PBE0@PBE predicts that ZnSiN2(11-20) [R3m, No. 160] (6.2 Å thick layer) has an electron affinity of 3.59 eV.